Calculated properties

PBE0-D3(BJ)/SMD//B3LYP-D4 run on Si-Cl hydrolysis (aq., HF-assisted, SiH2(SiH3)-Cl cluster for post-halogen-etch Si), 3 further explicit waters, etchant at 1 mol/L, associative path (remark: this method missed its lab check; no saddle was found, so a constrained structure stands in for it) finished: Gibbs free energy change at 25 °C from the separated reactants to transition state 1 (Si-O bond-forming step) = 37.1 kJ mol⁻¹
r2SCAN-D4/SMD//B3LYP-D4 run on aqueous GeH(SiH3)F-SiH3 + HF reaction (Ge–Si cleavage, SiGe cluster model), 3 further explicit waters, etchant at 1 mol/L, associative path (remark: this method missed its lab check; in ωB97M-V/SMD it lies below a neighboring minimum, so is no barrier from that side) finished: ΔG(separated reactants → TS1) for Ge-F formation with 2 H transfers at 25 °C = 26.9 kJ mol⁻¹
ωB97M-V/SMD//B3LYP-D4 run on silicon–carbon bond cleavage by H3PO4 under aqueous conditions for SiC or SiCO modeled as the cluster Si(OH)3-CH2SiH3, 3 further explicit waters, etchant at 1 mol/L, dissociative path (remark: this method missed its lab check; in ωB97M-V/SMD it lies below a neighboring minimum, so is no barrier from that side) finished: G(TS1) − G(separated reactants) for H transfer at 25 °C = 147.2 kJ mol⁻¹, Gibbs free energy change ΔG on going from the separated reactants to the second TS (Si–C scission and hydrogen transfer) at 25 °C = 135.0 kJ mol⁻¹, Gibbs energy ΔG of transition state 3 (hydrogen transfer step) with respect to infinitely separated reactants at 25 °C = 124.3 kJ mol⁻¹
LC-ωPBE-D3(BJ)/SMD//B3LYP-D4 run on aqueous oxidation of the Si-Si bond of Si(OSiH3)2(SiH3)-SiH3 (a cluster model of silicon under its native oxide) by HO2⁻, 3 further explicit waters, etchant at 1 mol/L, multistep oxidation (remark: this method missed its lab check; no saddle was found, so a constrained structure stands in for it) finished: Gibbs free energy change at 25 °C from the separated reactants to transition state 1 (Si-O bond-forming step) = 28.4 kJ mol⁻¹
r2SCAN-D4/SMD//B3LYP-D4 run on aqueous-phase reaction of F⁻ with SiH3–OSiH3 (HSQ cluster model) that breaks the Si–O bond, 3 further explicit waters, etchant at 1 mol/L, associative path (remark: this method missed its lab check; no saddle was found, so a constrained structure stands in for it) finished: Gibbs free energy change at 25 °C from the separated reactants to transition state 1 (Si-F bond-forming step) = 55.7 kJ mol⁻¹, Gibbs energy at 25 °C of the second transition state, where the silicon–oxygen bond breaks, referenced to infinitely separated reactants = 61.4 kJ mol⁻¹
PBE0-D3(BJ)/SMD//B3LYP-D4 run on the aqueous cleavage of the Si-C bond of Si(OH)2F-CH2SiH3 (a cluster model of SiC or SiCO) by water, 3 further explicit waters, in pure water, associative path (remark: this method missed its lab check; in ωB97M-V/SMD it lies below a neighboring minimum, so is no barrier from that side) finished: ΔG(separated reactants → TS1) for Si-O formation with 3 H transfers at 25 °C = 74.0 kJ mol⁻¹
r2SCAN-D4/SMD//B3LYP-D4 run on the aqueous oxidation of the Si-H bond of Si(SiH3)(OH)2-H (a cluster model of silicon) by H2O2, 3 further explicit waters, etchant at 1 mol/L, multistep oxidation (remark: this method missed its lab check; in ωB97M-V/SMD it lies below a neighboring minimum, so is no barrier from that side) finished: free energy of TS1 (Si–O formation with H transfer) relative to the isolated reactants at 25 °C = 48.1 kJ mol⁻¹
ωB97M-V/SMD//B3LYP-D4 run on reaction of the F⁻ anion with GeH(GeH3)2–SiH3 (model compound for SiGe) that cleaves the Ge–Si linkage in water, 3 further explicit waters, etchant at 1 mol/L, direct path with no adduct (remark: this method missed its lab check; no saddle was found, so a constrained structure stands in for it) finished: Gibbs free energy of the first transition state (Ge-F bond formation and Ge-Si bond cleavage) relative to the separated reactants at 25 °C = 169.7 kJ mol⁻¹, Gibbs free energy of TS2 (Ge–O bond formation) relative to the separated reactants at 25 °C = 171.7 kJ mol⁻¹
r2SCAN-D4/SMD//B3LYP-D4 run on breaking of the germanium–germanium bond in GeH2(GeH3)-GeH3 (a molecular model of germanium) by NH3-assisted reaction with liquid water, 3 further explicit waters, etchant at 1 mol/L, direct path with no adduct (remark: this method missed its lab check; no saddle was found, so a constrained structure stands in for it) finished: relative Gibbs free energy of transition state 1 at 25 °C (Ge–O bond making, Ge–Ge bond breaking and H transfer, separated reactants = 0) = 129.1 kJ mol⁻¹
r2SCAN-D4/SMD//B3LYP-D4 run on Si–F bond-breaking reaction of SiH(SiH3)2–F, a cluster model for Si following halogen-based etching, with OH⁻(aq), 3 further explicit waters, etchant at 1 mol/L, associative path (remark: this method missed its lab check; in ωB97M-V/SMD it lies below a neighboring minimum, so is no barrier from that side) finished: ΔG(separated reactants → TS1) for Si-O formation with 2 H transfers at 25 °C = 26.9 kJ mol⁻¹
ωB97M-V/C-PCM//B3LYP-D4 run on the aqueous cleavage of the Si-O bond of C8H24O4Si4 (SMILES C[Si]1(C)O[Si](C)(C)O[Si:1](C)(C)[O:2][Si](C)(C)O1, between its mapped atoms) by acid hydrolysis with H3O⁺, 3 further explicit waters, etchant at 1 mol/L, associative path (remark: this method missed its lab check; a structure keeps a stray imaginary mode; probably too high, as the hydronium must stay beside the bond) finished: free energy of TS1 (Si–O formation with H transfer) relative to the isolated reactants at 25 °C = 96.5 kJ mol⁻¹
PBE0-D3(BJ)/SMD//B3LYP-D4 run on H3O⁺-mediated Si–C bond hydrolysis in SiF3–CH3 (low-k SiCOH cluster model) in aqueous solution, 1 further explicit water, etchant at 1 mol/L, associative path (remark: this method missed its lab check; no saddle was found, so a constrained structure stands in for it; in ωB97M-V/SMD it lies below a neighboring minimum, so is no barrier from that side; with so few waters the separated reactants lie too high, so the etchant seems too reactive) finished: Gibbs free energy change at 25 °C from the separated reactants to transition state 1 (Si-O bond-forming step) = 80.9 kJ mol⁻¹
ωB97M-V/C-PCM//B3LYP-D4 run on aqueous cleavage of the Si-O bond of SiH-O at a corner of the cage Si4O6, whose other corners bear H (a cluster model of hydrogen silsesquioxane) by HF2⁻, 3 further explicit waters, etchant at 1 mol/L, associative path (remark: this method missed its lab check; no saddle was found, so a constrained structure stands in for it) finished: Gibbs free energy change at 25 °C from the separated reactants to transition state 1 (Si-F bond-forming step) = 37.4 kJ mol⁻¹
DLPNO-CCSD(T)/CBS//B3LYP-D4 plus ωB97M-V/SMD solvation run on HO2⁻ oxidation of the silicon–hydrogen bond of SiF3-H in aqueous medium, 3 further explicit waters, etchant at 1 mol/L, multistep oxidation (remark: this method missed its lab check; no saddle was found, so a constrained structure stands in for it; in ωB97M-V/SMD it lies below a neighboring minimum, so is no barrier from that side) finished: Gibbs free energy change at 25 °C from the separated reactants to transition state 1 (Si-O bond-forming step) = 13.3 kJ mol⁻¹
LC-ωPBE-D3(BJ)/SMD//B3LYP-D4 run on scission of the Si–Si bond in the Si native oxide model cluster SiH(OSiH3)2-SiH3 by aqueous HF2⁻, 3 further explicit waters, etchant at 1 mol/L, associative path (remark: this method missed its lab check; no saddle was found, so a constrained structure stands in for it) finished: free energy of TS1 (Si–F formation with H transfer) relative to the isolated reactants at 25 °C = 55.1 kJ mol⁻¹, Gibbs free energy ΔG at 25 °C of the second transition state, in which the Si–Si bond breaks, referenced to infinitely separated reactants = 80.3 kJ mol⁻¹
ωB97M-V/SMD//B3LYP-D4 run on Si–O bond cleavage in the silicon oxynitride cluster model SiF3-OSi(NH2)3 by F⁻ in aqueous solution, 3 further explicit waters, etchant at 1 mol/L, associative path (remark: this method missed its lab check; no saddle was found, so a constrained structure stands in for it; in ωB97M-V/SMD it lies below a neighboring minimum, so is no barrier from that side) finished: Gibbs free energy change at 25 °C from the separated reactants to transition state 1 (Si-F bond-forming step) = 34.3 kJ mol⁻¹
DLPNO-CCSD(T)/CBS//B3LYP-D4 plus ωB97M-V/SMD solvation run on reaction of the F⁻ anion with SiH2F–GeH3 (model compound for SiGe) that cleaves the Si–Ge linkage in water, 3 further explicit waters, etchant at 1 mol/L, associative path (remark: this method missed its lab check; no saddle was found, so a constrained structure stands in for it; in ωB97M-V/SMD it lies below a neighboring minimum, so is no barrier from that side) finished: Gibbs free energy change at 25 °C from the separated reactants to transition state 1 (Si-F bond-forming step) = 32.5 kJ mol⁻¹
DLPNO-CCSD(T)/CBS//B3LYP-D4 plus ωB97M-V/SMD solvation run on HO2⁻ oxidation of the silicon–hydrogen bond of SiH2F-H in aqueous medium, 3 further explicit waters, etchant at 1 mol/L, multistep oxidation (remark: this method missed its lab check; in ωB97M-V/SMD it lies below a neighboring minimum, so is no barrier from that side) finished: Gibbs free energy change at 25 °C from the separated reactants to transition state 1 (Si-O bond-forming step) = 20.9 kJ mol⁻¹
r2SCAN-D4/SMD//B3LYP-D4 run on H3PO4-promoted aqueous-phase hydrolysis of the Si-O linkage in the Si(OH)3-OSi(OH)F2 cluster representing SiO2, 3 further explicit waters, etchant at 1 mol/L, associative path (remark: this method missed its lab check; in ωB97M-V/SMD it lies below a neighboring minimum, so is no barrier from that side) finished: Gibbs free energy change at 25 °C from the separated reactants to transition state 1 (Si-O bond-forming step) = 33.1 kJ mol⁻¹, relative Gibbs energy of TS2 (hydrogen transfer, 25 °C, separated reactants as zero) = 53.8 kJ mol⁻¹, ΔG(TS3, Si–O cleavage + H transfer) vs. separated reactants at 25 °C = 50.4 kJ mol⁻¹
LC-ωPBE-D3(BJ)/SMD//B3LYP-D4 run on the aqueous cleavage of the Si-O bond of Si(OH)3-OHf(OH)3 (a cluster model of a silicate of Hf) by HF with H3O⁺, 3 further explicit waters, etchant at 1 mol/L, its parts already together, associative path (remark: this method missed its lab check; a structure keeps a stray imaginary mode; includes the metal's uptake of water; the metal may hold too few waters; forms with a further bridge, which can be much lower, were left out) finished: free energy of TS1 (Si–F formation with H transfer) relative to the isolated reactants at 25 °C = -45.3 kJ mol⁻¹
ωB97M-V/C-PCM//B3LYP-D4 run on splitting of the germanium model compound Ge(GeH3)F2-GeH3 at the Ge-Ge bond by the OH⁻ anion in water, 3 further explicit waters, etchant at 1 mol/L, associative path (remark: this method missed its lab check; no saddle was found, so a constrained structure stands in for it; in ωB97M-V/SMD it lies below a neighboring minimum, so is no barrier from that side) finished: Gibbs free energy change at 25 °C from the separated reactants to transition state 1 (Ge-O bond-forming step) = 29.5 kJ mol⁻¹
PBE0-D3(BJ)/SMD//B3LYP-D4 run on wet-etch step in which aqueous OH⁻ cleaves the SiC or SiCO model cluster SiF3-CH(SiH3)2 at the Si-C bond, 3 further explicit waters, etchant at 1 mol/L, associative path (remark: this method missed its lab check; no saddle was found, so a constrained structure stands in for it) finished: Gibbs free energy change at 25 °C from the separated reactants to transition state 1 (Si-O bond-forming step) = 40.4 kJ mol⁻¹
PBE0-D3(BJ)/SMD//B3LYP-D4 run on aqueous Si-O scission with HF2⁻ as the etching species (Si(OSiH3)F2-OSiH3 cluster for SiO2), 3 further explicit waters, etchant at 1 mol/L, associative path (remark: this method missed its lab check; in ωB97M-V/SMD it lies below a neighboring minimum, so is no barrier from that side) finished: Gibbs free energy change at 25 °C from the separated reactants to transition state 1 (Si-F bond-forming step) = 33.9 kJ mol⁻¹
r2SCAN-D4/SMD//B3LYP-D4 run on water attack facilitated by NH3(aq) on the SiN_x model cluster SiF3-N(SiH3)2 with rupture of the Si–N bond, 3 further explicit waters, etchant at 1 mol/L, associative path (remark: this method missed its lab check; no saddle was found, so a constrained structure stands in for it) finished: Gibbs free energy change at 25 °C from the separated reactants to transition state 1 (Si-O bond-forming step) = 30.9 kJ mol⁻¹